{"compound": "wz-CoO(0001) with 5.7 bridging OH nm⁻², as a model of the native oxide on cobalt", "system": "pyridine adsorbed, 1.40 nm² surface unit cell", "method": "rev-vdW-DF2//r2SCAN+rVV10", "remark": "not checked against measurements; includes a rearrangement of the surface; this method nearly closes the oxide's gap", "E_ads of the molecule (negative = bound) [eV]": -1.07}
{"compound": "amorphous Al₂O₃ with 7.2 OH per 100 Å² of surface", "system": "Mo(CO)6 adsorbed on a full inhibitor layer of CF3COOH (bound by CF3COOH + OH* → C2O2F3* + H2O; 3.6 per nm²), 1.11 nm² surface unit cell", "method": "rev-vdW-DF2//r2SCAN+rVV10", "remark": "not checked against measurements; one patch of a glass that a learned potential made; the slab has a lower form", "E_ads of the molecule (negative = bound) [eV]": -0.46}
{"compound": "amorphous HfO2 with 6.7 OH per nm²", "system": "Hf(NO3)4 adsorbed, 1.19 nm² cell", "method": "ωB97M-V//r2SCAN+rVV10", "remark": "not checked against measurements; a lower, reacted state exists; one patch of a glass that a learned potential made", "E_ads of the molecule (negative = bound) [eV]": -2.56}
{"compound": "amorphous SiO₂ with 4.1 OH per 100 Å² of surface", "system": "imidazole adsorbed, 1.45 nm² surface unit cell", "method": "ωB97M-V//r2SCAN+rVV10", "remark": "not checked against measurements; one patch of a glass that a learned potential made; the slab has a lower form", "E_ads of the molecule (negative = bound) [eV]": -1.26}
{"compound": "clean W(110) surface", "system": "MoCl5 adsorbed on a full inhibitor layer of CF3COOH (bound by CF3COOH → C2OF3* + O* + ½ H2; 3.4 per nm²), less one molecule per cell,, 1.48 nm² surface unit cell", "method": "rev-vdW-DF2//r2SCAN+rVV10", "remark": "not checked against measurements", "E_ads of the molecule (negative = bound) [eV]": -2.06}
{"compound": "bare Ru(10-10)", "system": "aniline adsorbed, 0.92 nm² cell", "method": "rev-vdW-DF2//r2SCAN+rVV10", "remark": "this method missed its lab check on desorption; its electronic state is in doubt; r2SCAN+rVV10's magnetism here may be an artefact", "E_ads of the molecule (negative = bound) [eV]": -2.88}
{"compound": "amorphous Si₃N₄ film surface with NH₂ and NH site densities of 4.3 and 4.3 nm⁻², respectively", "system": "Mo(CO)6 adsorbed on a full inhibitor layer of trichloro(propyl)silane (bound by Si(nPr)Cl3 + H* → SiC3H7Cl2* + HCl; 2.6 per nm²), 1.16 nm² surface unit cell", "method": "optB88-vdW//r2SCAN+rVV10", "remark": "not checked against measurements; one patch of a glass that a learned potential made; the slab has a lower form", "E_ads of the molecule (negative = bound) [eV]": -0.81}
{"compound": "clean Cu(111) surface", "system": "isopropoxodimethylaluminium adsorbed on a full inhibitor layer of butanethiol (bound by BuSH → C4H9S* + ½ H2; 6.1 per nm²), 1.48 nm² surface unit cell", "method": "optB88-vdW//r2SCAN+rVV10", "remark": "not checked against measurements", "E_ads of the molecule (negative = bound) [eV]": -0.54}
{"compound": "bare Mo(110)", "system": "MoCl5 adsorbed on a full inhibitor layer of methanesulfonic acid (bound by MeSO3H → CH3SO3* + ½ H2; 5.9 per nm²), 1.54 nm² cell", "method": "optB88-vdW//r2SCAN+rVV10", "remark": "not checked against measurements; the adsorbed precursor is ionized, so this holds only at about one per cell", "E_ads of the molecule (negative = bound) [eV]": -1.39}
{"compound": "bare TiN(100)", "system": "MoO2Cl2 adsorbed on a full inhibitor layer of acetylacetone (enol) (bound by Hacac → C5H7O2* + ½ H2; 3.4 per nm²), 1.78 nm² cell", "method": "r2SCAN+rVV10", "remark": "not checked against measurements; the adsorbed precursor is ionized, so this holds only at about one per cell", "E_ads of the molecule (negative = bound) [eV]": -1.09}